Computed values

Within DFT-r2SCAN, Co4FePtNi12 intermetallic (P-1) (+2% uniaxial strain along [100]) is found to have a density of states within about 0.4 eV of the Fermi level of 0.939 states/eV per atom, a spin polarisation near the Fermi level of -69.93 %, a largest spin moment on one atom of 3.101 μB, an energy relative to the unstrained cell of 3.687 meV/atom and a uniaxial stress, positive in tension of 5.244 GPa.
Ag3Rh3Co6Al4 (Cm) was studied in DFT (LDA), where its density of states within about 0.4 eV of the Fermi level equals 0.900 states/eV per atom, its spin polarisation near the Fermi level equals -55.94 % and its largest spin moment on one atom equals 1.692 μB.
Within DFT-HSE06, CrBi4Te7 (chromium bismuth telluride) (C2/m) (+1.6% biaxial strain in the (010) plane) is found to have a density of states within about 0.4 eV of the Fermi level of 0.105 states/eV per atom, a spin polarisation near the Fermi level of 51.46 % and a largest spin moment on one atom of 3.781 μB.
La4Bi3Te (lanthanum bismuth telluride) (Cmmm) was studied in r2SCAN+SOC, where its density of states within about 0.4 eV of the Fermi level equals 0.358 states/eV per atom.
Within WC, Pd2Pt7AuAg intermetallic (Cm) (+1% biaxial strain in the (010) plane, other dimensions held) is found to have a density of states within about 0.4 eV of the Fermi level of 1.346 states/eV per atom.
YScAl4 (Pmma) was studied in DFT-PBEsol, where its density of states within about 0.4 eV of the Fermi level equals 0.560 states/eV per atom.
NbMo2O8 (P-3m1) was studied in SCAN, where its density of states within about 0.4 eV of the Fermi level equals 0.281 states/eV per atom.
Within r2SCAN+D3(BJ), TiVSn2S8 (titanium vanadium tin sulfide) (P2/m) (+1% biaxial strain in the (001) plane) is found to have a density of states within about 0.4 eV of the Fermi level of 0.273 states/eV per atom, a spin polarisation near the Fermi level of 59.29 %, a largest spin moment on one atom of 1.136 μB, an energy relative to the unstrained cell of 1.010 meV/atom and a mean in-plane stress, positive in tension of 0.874 GPa.
Within DFT-PBEsol, Lu3Fe2Co6Ni (R-3m) is found to have a density of states within about 0.4 eV of the Fermi level of 1.254 states/eV per atom, a spin polarisation near the Fermi level of -43.92 % and a largest spin moment on one atom of 2.311 μB.
Within DFT-r2SCAN, Ta7Co6 intermetallic (R-3m) (+0.5% biaxial strain in the (0001) plane) is found to have a density of states within about 0.4 eV of the Fermi level of 0.970 states/eV per atom, an energy relative to the unstrained cell of 0.903 meV/atom and a mean in-plane stress, positive in tension of 2.187 GPa.
Pt3O4 (triplatinum tetroxide) (Pm-3n) (-1.5% uniaxial strain along [001]) was studied in LAK (remark: doubtful), where its density of states within about 0.4 eV of the Fermi level equals 0.607 states/eV per atom.
NbWIr6 intermetallic (P-3m1) was studied in rMS-RPBEl, where its density of states within about 0.4 eV of the Fermi level equals 0.457 states/eV per atom.
4Hb-tantalum(IV) selenide (-1.6% uniaxial strain along [11-20]) was studied in r2SCAN+D3(BJ), where its density of states within about 0.4 eV of the Fermi level equals 0.523 states/eV per atom, its energy relative to the unstrained cell equals 2.806 meV/atom and its uniaxial stress, positive in tension equals -2.443 GPa.
Within vdW-DF2, Sc3SbTe2 (C2/m) (Immm order) is found to have a density of states within about 0.4 eV of the Fermi level of 0.744 states/eV per atom.
Ti2PtAl3 intermetallic (P63/mmc) (+3% biaxial strain in the (0001) plane, other dimensions held) was studied in PBEsol+SOC, where its density of states within about 0.4 eV of the Fermi level equals 0.922 states/eV per atom, its largest spin moment on one atom equals 0.426 μB and its largest orbital moment on one atom, in size equals 0.006 μB.
Within vdW-DF2, LaMnIrP2 (lanthanum manganese iridium phosphide) (F222) is found to have a density of states within about 0.4 eV of the Fermi level of 0.621 states/eV per atom.